Calculated properties

compound	system	theory	remark	result
interstitial O near the interface of amorphous HfO2 on amorphous InGaZn4O7	2.4 Å into the amorphous HfO2 from interface 1, bonded to 3 Hf + 1 O at charge +2, bonded to 4 Hf at charge -2	TASK	one site in one model; one charge is only metastable; the glass itself may hold the carrier; the defect moves or rebonds away from this site; its depth differs with its charge; the same calculation in HSE06 missed its lab check	+1/0 trap level above the valence band edge of amorphous InGaZn4O7 -0.75 eV
oxygen interstitial close to the amorphous Al2O3/amorphous InGaZn4O7 interface	4.4 Å from interface 1 in a-Al2O3, bonded to 3 Al for q = +2 and to 4 Al for q = -2	TASK	one site in one model; a metastable level in HSE06; the glass itself may hold the carrier; the same calculation in HSE06 missed its lab check	-1/-2 trap level above the valence band edge of amorphous InGaZn4O7 0.09 eV